Calculated properties

O vacancy with 2 added H atoms near the amorphous Al<sub>2</sub>O<sub>3</sub>/bixbyite In<sub>2</sub>O<sub>3</sub>(001) interface, 1.9 Å into the a-Al<sub>2</sub>O<sub>3</sub> from interface 1 / DFT-HSE06 (remark: one site in one model; includes a wider rearrangement of the stack; a lower structure may be missing; the passivant doesn't stay bonded at the defect; not checked against measurements) / binding energy (positive if bound) relative to 2 separate atoms of interstitial H 4.9 Å into the amorphous Al2O3 (Fermi level at the VBM of bixbyite In2O3) -0.51 eV / binding energy (positive if bound) relative to 2 separate atoms of interstitial H 4.9 Å into the amorphous Al2O3 (Fermi level at mid-gap of bixbyite In2O3) -0.51 eV / binding energy (positive if bound) relative to 2 separate atoms of interstitial H 4.9 Å into the amorphous Al2O3 (Fermi level at the CBM of bixbyite In2O3) -0.51 eV